Within vdW-DF-cx, tetragonal Ba₃Mo₂O₇ [I4/mmm] (biaxially strained by -2% in the (110) plane) is found to have a DOS within ~0.4 eV of EF of 0.359 states/eV per atom, a strain energy of 10.53 meV/atom and an average in-plane normal stress (+ tensile, − compressive) of -6.129 GPa.